First-principles data

orthorhombic ClInTe [Pnnm] by HSE06+D3 => volume 30.6 Å³ per atom